solid C8H24O12Si8 (SMILES C[Si]12O[Si]3(C)O[Si]4(C)O[Si](C)(O1)O[Si]1(C)O[Si](C)(O2)O[Si](C)(O3)O[Si](C)(O4)O1), molecular crystal, space group R-3, 1 formula unit per primitive cell by rev-vdW-DF2 -> mass per unit volume 1.571 g/cc, lattice constant a 12.345 Å, lattice constant c 12.904 Å, lowest optical phonon frequency at Γ 35 cm⁻¹